First-principles data

We ran r²SCAN on HP-Bi2O3 and found that its elastic constant C11 is 89.6 GPa, its elastic constant C12 is 28.2 GPa, its elastic constant C13 is 8.8 GPa, its elastic constant C33 is 103 GPa, its elastic constant C44 is 28.9 GPa and its elastic constant C15 is 2.3 GPa.